| Crystal | Space group | Method | Calculated maximum gap around the Fermi energy [eV] | Calculated HOMO-LUMO gap [eV] |
|---|---|---|---|---|
| Hf2ZrSn2S10 | Cm | HSE06+D3(BJ) | 1.323 | 1.323 |